DFT results

ZrAgAl [P-6m2, #187] (+1.5% uniaxial strain parallel to [0001]) was studied in r²SCAN, where its minimum optical phonon frequency ω_min at the Γ point (imaginary modes negative) equals 107.7 cm-1.

ordered AuIn0.5Ga0.5S2 [I-4, #82] was studied in MACE-MPA-0 (machine-learned potential), where its formation enthalpy equals -0.33 eV/atom.

Pt5Se6Te4 [P3m1] was studied in HSE06+D3(BJ), where its volume equals 20.5 Å³/atom.

Within GAM, YPd4Ag [F-43m] (remark: without LO-TO splitting) is found to have a maximum zone-center phonon frequency (no LO-TO splitting) of 261 cm-1.

Within MS-PBEl, BaPt4Zn [F-43m] is found to have a calculated band gap of 0.00 eV.

Within PET-OMAD-S (machine-learned potential), ordered YHf0.5Ti1.5Ir2 [C222, #21] (uniaxial strain ∥ [100]: +1.6%, transverse dimensions constant) is found to have a strain energy E_s of 3.103 meV atom⁻¹ and a σ (uniaxial, tension positive) of 3.212 GPa.

Pb2HgSn3Se6 [C2/m, #12] was studied in r²SCAN (remark: doubtful: the gap is so narrow that the bands may be inverted), where its electron effective mass equals 0.16 mₑ.

Within PET-OMat-S (machine-learned potential), K2Al2P2S [C2/m, #12] is found to have a G_H of 19.18 GPa, a Young's modulus (Voigt–Reuss–Hill average) of 47.98 GPa, a ν_H of 0.251, a longitudinal acoustic velocity (polycrystalline average) of 5.183 km/s, an isotropic aggregate V_S of 2.988 km/s and a Debye characteristic temperature from elastic data of 337.9 K.